rev-vdW-DF2 gives the band of the O-H stretch of weakly hydrogen-bonded OH bonded to Si (one mode per cell) at the reacting site after the step O-H* + O-MoOCl3* → (O)2MoOCl2* + HCl (earlier: MoOCl4 binds at O-H and loses Cl as HCl) on amorphous SiO2 slab bearing 4.1 OH per square nanometer of surface (1.5 nm² surface cell) (remark: not checked against measurements; one small patch, and a learned potential made the glass; the product may have lower forms) an infrared band strength per cell for out-of-plane polarisation of 4.0 km/mol.